Calculated properties

With PBEsol on HSE06 geometries, we obtain for In replacing Hf (In_Hf) in ferroelectric orthorhombic hafnium oxide (charge -2, spin 1/2, about C1 symmetry, nucleus: O with 3 Hf at 2.08 to 2.17 Å, 2.53 Å from the atom with the most spin) (remark: this charge is never the stable one; the electron may be partly the host's own) an isotropic ¹⁷O HFCC of -45.4 MHz, a ¹⁷O dipolar hyperfine coupling T (A∥ = a_iso + 2T) of -4.27 MHz and a net unpaired spin inside the atomic Voronoi polyhedron of 0.052 electrons.